diamond(111), with one H on each top C atom, ordered monolayer of the alkene C14H28 (C-H* + R-CH=CH2 → C-CH2CH2R*, R = dodecyl), 4.56 molecules per nm², 1 per cell by BEEF-vdW on rev-vdW-DF2 geometries (remark: this kind of calculation missed its lab check; such changes were mostly too negative) -> change in work function on coating (the step in the vacuum level, with no band bending) -0.43 eV
adsorbate-free β-phase Ga2O3(010), ordered monolayer of the amine C18H39N (R-NH2 → RNH2*, R = octadecyl), 2.91 molecules per nm², 2 per cell by rev-vdW-DF2 (remark: this kind of calculation missed its lab check; such changes were mostly too negative; includes a rearrangement of the surface) -> change in work function on coating (the step in the vacuum level, with no band bending) -1.77 eV
4H-SiC(0001), with one OH on each top Si atom, ordered monolayer of the aminosilane C15H35NOSi (O-H* + R-SiMe2(NMe2) → O-SiMe2R* + HNMe2, R = 11-hydroxyundecyl), 2.44 molecules per nm², 1 per cell by r²SCAN+rVV10 on rev-vdW-DF2 geometries (remark: this kind of calculation missed its lab check; on the hexagonally stacked one of this polytype's two terraces; such changes were mostly too negative; the uncoated slab has two close forms, which differ in work function) -> change in work function on coating (the step in the vacuum level, with no band bending) 0.63 eV
unmodified iridium (111), ordered monolayer of the phosphonic acid C7H9O3P (R-PO(OH)2 → RPO3H* + ½ H2, R = benzyl), 3.93 molecules per nm², 2 per cell by BEEF-vdW on rev-vdW-DF2 geometries (remark: this kind of calculation missed its lab check; such changes were mostly too negative) -> change in work function on coating -2.10 eV
unmodified copper (110), ordered monolayer of the phosphonic acid C10H6F17O3P (R-PO(OH)2 → RPO3H* + ½ H2, R = 1H,1H,2H,2H-perfluorodecyl), 3.72 molecules per nm², 2 per cell by BEEF-vdW on rev-vdW-DF2 geometries (remark: this kind of calculation missed its lab check; such changes were mostly too negative; a thicker slab binds a little more weakly) -> change in work function on coating 1.13 eV
bare Au(111), ordered monolayer of the amine C10H6F17N (R-NH2 → RNH2*, R = 1H,1H,2H,2H-perfluorodecyl), 3.43 molecules per nm², 1 per cell by r²SCAN+rVV10 on rev-vdW-DF2 geometries (remark: this kind of calculation missed its lab check; such changes were mostly too negative; without the herringbone reconstruction) -> change in work function on coating -0.94 eV
bare (110) surface of RuAl, ordered monolayer of the sulfonic acid C18H38O3S (R-SO3H → RSO3* + ½ H2, R = octadecyl), 3.99 molecules per nm², 1 per cell by optB88-vdW on rev-vdW-DF2 geometries (remark: this kind of calculation missed its lab check; r2SCAN+rVV10's magnetism here may be an artefact; such changes were mostly too negative; noisy by about 0.05 eV) -> change in work function on coating 0.24 eV
unmodified silver (111), ordered monolayer of the sulfonic acid C12H26O3S (R-SO3H → RSO3* + ½ H2, R = dodecyl), 4.63 molecules per nm², 1 per cell by optB88-vdW on rev-vdW-DF2 geometries (remark: this kind of calculation missed its lab check; such changes were mostly too negative; noisy by about 0.05 eV) -> change in work function on coating -1.12 eV